r2SCAN+rVV10 gives a TbMg(110)/Fe3Al2Si4(021) stack an ideal work of separation (W_sep) of 2.88 J m⁻², a shortest interatomic distance across the interface of 2.50 angstrom and a work function of TbMg minus that of Fe3Al2Si4 of -1.27 eV.
r2SCAN+rVV10 gives a BiOF(001)/Li2CN2(101) stack an ideal work of separation (W_sep) of 0.501 J m⁻², a shortest interatomic distance across the interface of 1.86 angstrom and an interfacial dipole of 0.147 eV.